| Crystal | System | Method | Remark | Distance from the Cl solute to the nearest Ta atom [Å] | Distance from the Cl solute to the nearest Si atom [Å] | Distance from the Cl solute to the nearest N atom [Å] | Distance from the Cl solute to the nearest Ni atom [Å] | Bader charge on the Cl solute atom [e] | Voronoi atomic volume of segregated Cl [Å³] |
|---|---|---|---|---|---|---|---|---|---|
| substitutional Cl on the Ni site at the coincidence-site interface of Si-terminated NiSi2(111) and Ta-terminated WC-structured TaN(0001) | most stable site, one solute atom per 0.88 nm², matched at 7:12 surface cells, rotated by 10.9°, TaN strained by -1% and -1% | DFT (r2SCAN) | an idealized interface, with no sites tried inside the TaN | 2.34 | 2.61 | 3.08 | 3.21 | -0.82 | 16.1 |